Simulation summary

According to DFT-HSE06, Ti2ON2 (C2/c, monoclinic) has a calculated E_gap of 2.14 eV.
At the r2SCAN+rVV10 level, ThCa2I6 (P21/m, monoclinic) shows a net magnetic moment μ of 0.00 μB per atom.
At the DFT-r2SCAN level, Ti2Zr2As3 (I213, cubic) (remark: the magnetic order is undecided) shows a largest atomic magnetic moment of 0.15 μ_B, a saturation magnetization of 0.03 T, an abs((N_↑ − N_↓)/(N_↑ + N_↓)) at E_F of 20 % and a min(E_non-FM) − E_FM of 0.0 meV per magnetic atom.
At the DFT-r2SCAN level, AlRhTi (Pnma, orthorhombic) (no spin) shows a formation energy of -0.84 eV/atom.
At the DFT-r2SCAN level, CuMo2Cl7 (P-1) shows a largest atomic magnetic moment of 1.96 μ_B, a saturation magnetization of 0.00 T and a min(E_non-FM) − E_FM of -35 meV per magnetic atom.
At the r2SCAN+rVV10 level, Bi2EuO4 (C2/m, monoclinic) shows a volume of 17.9 Å³ per atom.
According to rev-vdW-DF2, Pt3Ca2Li (R-3m, rhombohedral) has a formation energy of -0.91 eV/atom.
According to DFT-HSE06, MgBa2F6 (P63mc, hexagonal) has a calculated smallest direct gap of 9.16 eV.